Calculations on Pd_Hf in monoclinic HfO2 (charge +2, spin 1, about C1 symmetry, nucleus: O with 1 Pd at 2.00 Å and 2 Hf at 2.29 to 2.39 Å, with the most spin) with HSE06 yield a ¹⁷O A-tensor eigenvalue of smallest magnitude of 28.2 MHz, a ¹⁷O principal hyperfine coupling constant (middle by magnitude) of 31.7 MHz, a principal component of A(¹⁷O) with the largest absolute value of -155 MHz and a core spin-polarisation contribution to A_iso(¹⁷O) of 56.9 MHz. With HSE06, we obtain for an Y_Al-Mg_Al pair in alpha-Al2O3 (charge 0, spin 1/2, about C1 symmetry, nucleus: O with 3 Al at 1.87 to 1.97 Å and 1 Mg at 2.30 Å, with the most spin) a ¹⁷O A-tensor eigenvalue of smallest magnitude of 46.3 MHz, a ¹⁷O principal hyperfine coupling constant (middle by magnitude) of 46.6 MHz, a principal component of A(¹⁷O) with the largest absolute value of -248 MHz and a core spin-polarisation contribution to A_iso(¹⁷O) of 82.6 MHz.